Computed values

1. tetragonal TaSbSe5 in I4mm: GGA-PBE DOS within ~0.2 eV of E_F 0.436 states/eV per atom
2. orthorhombic Ti2CuAl in Cmmm, +2.4% uniaxial strain parallel to [100]: GGA-PBEsol DOS within ~0.2 eV of E_F 1.082 states/eV per atom, mean Fermi velocity ⟨v_F⟩ 2.867 10⁵ m/s, E(ε) − E(0) 1.776 meV per atom, longitudinal stress in uniaxial tension (+) or compression (−) 1.749 GPa
3. rhombohedral LaTi2BiO6 in R32, -0.8% isotropic strain within the (0001) plane: r2SCAN meta-GGA DOS within ~0.2 eV of E_F 0.453 states/eV per atom
4. hexagonal HfMoN2 in P-6m2: GGA-PBEsol DOS within ~0.2 eV of E_F 0.616 states/eV per atom, mean Fermi velocity ⟨v_F⟩ 2.928 10⁵ m/s
5. NbMoSe3S, 2D slab: GGA-PBEsol DOS within ~0.2 eV of E_F 0.527 states/eV per atom
6. trigonal In2GaNSb2 in P3m1: GGA-PBE DOS within ~0.2 eV of E_F 0.212 states/eV per atom, G_Hill 19.93 GPa, E_Hill 52.49 GPa, c11 71.30 GPa, c12 33.97 GPa, c13 31.78 GPa
7. tetragonal Sr2NbSnO6 in P4/mmm, P = 2 GPa: LAK DOS within ~0.2 eV of E_F 0.350 states/eV per atom
8. tetragonal TaW2 in I4/mmm: GGA-PBEsol DOS within ~0.2 eV of E_F 0.379 states/eV per atom, mean Fermi velocity ⟨v_F⟩ 8.239 10⁵ m/s, Drude plasma energy ħω_p averaged over directions 6.867 eV, unscreened plasma energy in the basal plane 7.052 eV, c-axis unscreened plasma energy 6.482 eV, mean ρ_0 × λ over crystal directions 9.695 10⁻¹⁶ Ω m²